DFT results

[DFT-PBE] MgNiO2 (R-3m), neutral Ni vacancy, 28-atom cell: total magnetization of the cell = 9.999 μB, maximum local spin moment = 1.309 μB
[optB88-vdW] TaWSe4 (C2/m), sheet, 2 layers: electron work function = 5.5 eV
[DFT-PBE] NbMnO4 (Cmmm, no. 65), titanium on the manganese site (TiMn), 1 in every 4 substituted (remark: not the ground state): substitutional energy = -3.7 eV
[EAM (force field)] NiCoFe2 (Pmmm, no. 47): bulk modulus K = 140 GPa
[DFT-PBE] SnSi (Pmma), (100) surface, 6.3 Å film, hydrogen-capped: electron affinity (EA) = 3.4 eV
[DFT-PBEsol] Si3H, neutral H vacancy in a sheet, 32-atom cell: VBM depth below vacuum = 4.6 eV
[PET-OMat-S (machine-learned potential)] Cu5Pt (10-10) surface (P-3m1, no. 164), thickness t = 4.5 Å: E_surf = 1.6 J/m^2
[DFT-r2SCAN] FeNiB2 (Pmn21), (100) surface, 6.1 Å film (remark: doubtful): density of states within about 0.2 eV of the Fermi energy = 0.434 states/eV per atom